DFT results

Compound  Space group  Method  Remark  Electron effective mass [m_e]
AuScS2  R-3m  HSE06  -  0.56
RbSr2TaO5  Immm  r2SCAN  doubtful: two programs disagree under PBEsol  1.47
RaPbSeO6  P312  PBEsol  -  0.38
Sc3In3AlN7  R3m  HSE06  -  0.63
Li2SiSe3  Imm2  PBEsol  -  0.39
InAl5P4As2  P3m1  r2SCAN  -  0.33
Al6NP5  Pmm2  r2SCAN+D3(BJ)-ATM  -  0.28
cubic perovskite CsMgCl3  -  r2SCAN  -  0.38
LaAuO  P4/nmm  HISS  -  0.16
KNaTl2I4  P2/m  PBEsol  -  0.35
Be3Zn3S4Te2  P3m1  PBEsol  -  0.22
CsLiMgS2  C2/m  HISS  -  0.37
Ga4AlP5  I-4m2  AM05  doubtful  0.34
Ga2AlB2N5  R3m  r2SCAN+rVV10+SOC  -  0.42
Li2ZnSnSe2Te2  C2  r2SCAN  doubtful  0.19
NaAlSbH  P63mc  r2SCAN+D3(BJ)  -  0.28
BaAu2SiO3Se  P1  r2SCAN  -  0.49
LiZn2AlSe4  I-42m  PBEsol  -  0.16
ordered Cd2Sn0.5Ge0.5O4  C2/m  PBEsol  doubtful: the gap is so narrow that the bands may be inverted  0.16
ordered Hf0.5Zr0.5S1.5Se0.5  Pm  rVV10  doubtful  0.63
RbSiH2  C2  r2SCAN  -  0.49
ordered Mg0.5Zn0.25Cd0.25Te  Pm  r2SCAN+SOC  -  0.17
LiTiPdGa  F-43m  SOGGA  -  2.43
Rb2CdGeSe4  I-42m  r2SCAN  -  0.53
ordered Fr3OI0.5Br0.5  P-6m2  PBEsol  -  0.25
ordered Cs0.5Rb0.5LiSe  P4mm  r2SCAN  -  0.30
BeMgCd2Te4  Cm  AM05  -  0.12
KPbIrH6  F-43m  PBEsol  -  0.52
AsNbO4  I41/a  PBEsol  -  0.70
ordered Cd0.4Hg0.2Zn0.4S  R3m  HSE06  -  0.16
ordered Sn0.5Si0.5HfO4  P2/m  r2SCAN  -  0.48
Y2S2Te  P-3m1  HSE06  -  0.58